{"formula": "VMnFe", "sg": "P3m1", "xc": "r2SCAN meta-GGA", "spectral reflectance R(λ) at 450 nm [%]": 54, "spectral reflectance R(λ) at 550 nm [%]": 53, "spectral reflectance R(λ) at 633 nm [%]": 57, "spectral reflectance R(λ) at 650 nm [%]": 58}
{"formula": "LaAu3Al7", "sg": "R-3c", "xc": "r2SCAN meta-GGA", "spectral reflectance R(λ) at 450 nm [%]": 58, "spectral reflectance R(λ) at 550 nm [%]": 59, "spectral reflectance R(λ) at 633 nm [%]": 60, "spectral reflectance R(λ) at 650 nm [%]": 60}